First-principles data

W(110) at a terrace loading of 5.3 Cl/nm², etch step *WOCl + *Cl → WOCl2(g) (the W is an adatom, and takes Cl from the terrace), surface unit cell of 1.13 nm² | r2SCAN+rVV10 | atomic charge of the reacting Cl atom at the transition state from Bader analysis -0.61 e